First-principles data

PBEsol gives Cr8Ni (space group I4/mmm) (remark: without LO-TO splitting) an ω_max(Γ) of 344 cm-1. SevenNet-l3i5 (machine-learned potential) gives Pt2Cu7 (space group P-31m, #162) (remark: without LO-TO splitting) an ω_max(Γ) of 257 cm-1. SevenNet-l3i5 (machine-learned potential) gives Sc2MnCuAl4 (space group Amm2) (remark: without LO-TO splitting) an ω_max(Γ) of 339 cm-1. HSE06 predicts that Ru2CoPt4Al (space group P4/mmm, #123) (remark: not the ground state; doubtful; without LO-TO splitting) has an ω_max(Γ) of 264 cm-1.